When Pd diffusion by exchange with a vacancy in trigonal Nb$_2$N [P$\bar{3}$1m, No. 162] (substitutional on the Nb site, paired with V_Nb) is calculated with DFT-r2SCAN, the palladium Bader net charge in the minimum-energy state is -0.33 e, the μ(Pd) in the lowest-energy state is 0 μB, the ground-state relaxation volume is -4.8 Å^3 and the shortest Pd-N distance in the lowest-energy state is 2.14 Å. We ran DFT-r2SCAN on an additional atom of palladium in hexagonal TaN [P$\bar{6}$2m, No. 189] (occupying a N site after displacing its N atom) and found that its Bader charge on Pd is -0.92 e, its μ(Pd) is 0 μB, its trace of the relaxation volume tensor is 20.0 Å^3, its d$_{min}$(Pd-N) is 2.13 Å and its d$_{min}$(Pd-Ta) is 2.32 Å.